Calculated properties

Li2RuSbO6 [Pnn2, no. 34] by a test of r2SCAN's magnetic order (no splitting calculated) => mean altermagnetic spin-splitting energy calculated with the HSE06 hybrid functional 0.000 eV
ZnMnO2 [P41212, no. 92] by a study of an altermagnet's splitting in HSE06 (with r2SCAN+U's k-mesh correction) (remark: from a coarse k-mesh) => mean altermagnetic spin-splitting energy calculated with the HSE06 hybrid functional 0.021 eV
CuCrO4 [Cmcm] by a test of r2SCAN's magnetic order (no splitting calculated) => mean altermagnetic spin-splitting energy calculated with the HSE06 hybrid functional 0.000 eV
CsMn2AsPo [P4/mmm, no. 123] by a test of r2SCAN+rVV10's magnetic order (no splitting calculated) => mean altermagnetic spin-splitting energy calculated with the HSE06 hybrid functional 0.000 eV
double perovskite Ca2CrMoO6 by a study of an altermagnet's splitting in HSE06 (with r2SCAN+U's k-mesh correction) (remark: from a coarse k-mesh) => mean altermagnetic spin-splitting energy calculated with the HSE06 hybrid functional 0.019 eV
KMn2AsTe [I4mm, no. 107] by a study of an altermagnet's splitting in HSE06 (with r2SCAN's k-mesh correction) => mean altermagnetic spin-splitting energy calculated with the HSE06 hybrid functional 0.317 eV
NH4MnAs3S6 [R3, no. 146] by a test of r2SCAN's magnetic order (no splitting calculated) => mean altermagnetic spin-splitting energy calculated with the HSE06 hybrid functional 0.000 eV
CuCrVO5 [C2/c, no. 15] by a study of an altermagnet's splitting in HSE06 (with r2SCAN+U's k-mesh correction) (remark: from a coarse k-mesh) => mean altermagnetic spin-splitting energy calculated with the HSE06 hybrid functional 0.085 eV
KFeF3 [I4/mcm] by a study of an altermagnet's splitting in HSE06 (with r2SCAN+U's k-mesh correction) (remark: from a coarse k-mesh) => mean altermagnetic spin-splitting energy calculated with the HSE06 hybrid functional 0.011 eV
Ba2Ni2O5 [I41/amd, no. 141] by a test of r2SCAN's magnetic order (no splitting calculated) => mean altermagnetic spin-splitting energy calculated with the HSE06 hybrid functional 0.000 eV
CuMn2Sb2O6(OH)4 [P21/c, no. 14] by a study of an altermagnet's splitting in HSE06 (with r2SCAN's k-mesh correction) (remark: from a coarse k-mesh) => mean altermagnetic spin-splitting energy calculated with the HSE06 hybrid functional 0.054 eV
NiFeO(AsO4) [C2/m, no. 12] by a test of r2SCAN+U's magnetic order (no splitting calculated) => mean altermagnetic spin-splitting energy calculated with the HSE06 hybrid functional 0.000 eV
manganese sulfide [P63/mmc, no. 194] by a study of an altermagnet's splitting in HSE06 (with r2SCAN+rVV10's k-mesh correction) => mean altermagnetic spin-splitting energy calculated with the HSE06 hybrid functional 0.269 eV
RuSbO4 [I41md, no. 109] by a study of an altermagnet's splitting in HSE06 (with r2SCAN's k-mesh correction) (remark: from a coarse k-mesh) => mean altermagnetic spin-splitting energy calculated with the HSE06 hybrid functional 0.095 eV
usovite-type Ba2CaCuFe2F14 by a test of r2SCAN+U's magnetic order (no splitting calculated) => mean altermagnetic spin-splitting energy calculated with the HSE06 hybrid functional 0.000 eV
Fe2ClF5 [Imm2, no. 44] by a study of an altermagnet's splitting in HSE06 (with r2SCAN+U's k-mesh correction) => mean altermagnetic spin-splitting energy calculated with the HSE06 hybrid functional 0.081 eV
O'3-sodium nickel oxide [C2/m, no. 12] by a test of r2SCAN's magnetic order (no splitting calculated) => mean altermagnetic spin-splitting energy calculated with the HSE06 hybrid functional 0.000 eV
AgF2 [P41212] by a study of an altermagnet's splitting in HSE06 (with r2SCAN's k-mesh correction) => mean altermagnetic spin-splitting energy calculated with the HSE06 hybrid functional 0.070 eV
V2OCl2 [I4/mmm] by a study of an altermagnet's splitting in HSE06 (with r2SCAN's k-mesh correction) => mean altermagnetic spin-splitting energy calculated with the HSE06 hybrid functional 0.578 eV
vanadium(III) fluoride [Cmcm, no. 63] by a test of r2SCAN+U's magnetic order (no splitting calculated) => mean altermagnetic spin-splitting energy calculated with the HSE06 hybrid functional 0.000 eV
Cu2ZnMn2Se4 [Fmm2] by a study of an altermagnet's splitting in HSE06 (with r2SCAN's k-mesh correction) (remark: from a coarse k-mesh) => mean altermagnetic spin-splitting energy calculated with the HSE06 hybrid functional 0.041 eV
TiBr2 [P-3m1] by a test of r2SCAN+U+rVV10's magnetic order (no splitting calculated) => mean altermagnetic spin-splitting energy calculated with the HSE06 hybrid functional 0.000 eV
MoPO4 [Cmcm] by a test of r2SCAN+U's magnetic order (no splitting calculated) => mean altermagnetic spin-splitting energy calculated with the HSE06 hybrid functional 0.000 eV
lithium nickel oxide [C2/c, no. 15] by a test of r2SCAN's magnetic order (no splitting calculated) => mean altermagnetic spin-splitting energy calculated with the HSE06 hybrid functional 0.000 eV
RuOF2 [C2/c, no. 15] by a study of an altermagnet's splitting in HSE06 (with r2SCAN's k-mesh correction) (remark: from a coarse k-mesh) => mean altermagnetic spin-splitting energy calculated with the HSE06 hybrid functional 0.039 eV
KV2F5 [Imm2, no. 44] by a study of an altermagnet's splitting in HSE06 (with r2SCAN+U's k-mesh correction) (remark: from a coarse k-mesh) => mean altermagnetic spin-splitting energy calculated with the HSE06 hybrid functional 0.005 eV
KCu2F5 [C2/c] by a study of an altermagnet's splitting in HSE06 (with r2SCAN's k-mesh correction) => mean altermagnetic spin-splitting energy calculated with the HSE06 hybrid functional 0.058 eV
3R-silver nickelate [R-3m, no. 166] by a test of r2SCAN+U's magnetic order (no splitting calculated) => mean altermagnetic spin-splitting energy calculated with the HSE06 hybrid functional 0.000 eV
MnFeBr4 [P21212, no. 18] by a study of an altermagnet's splitting in HSE06 (with r2SCAN+U+rVV10's k-mesh correction) (remark: from a coarse k-mesh) => mean altermagnetic spin-splitting energy calculated with the HSE06 hybrid functional 0.067 eV
MnBrCl [Pmn21] by a study of an altermagnet's splitting in HSE06 (with r2SCAN+U+rVV10's k-mesh correction) => mean altermagnetic spin-splitting energy calculated with the HSE06 hybrid functional 0.073 eV
Sr2TiRuO6 [P4/mbm] by a test of r2SCAN's magnetic order (no splitting calculated) => mean altermagnetic spin-splitting energy calculated with the HSE06 hybrid functional 0.000 eV
CuNiF4 [P21/c] by a study of an altermagnet's splitting in HSE06 (with r2SCAN's k-mesh correction) => mean altermagnetic spin-splitting energy calculated with the HSE06 hybrid functional 0.027 eV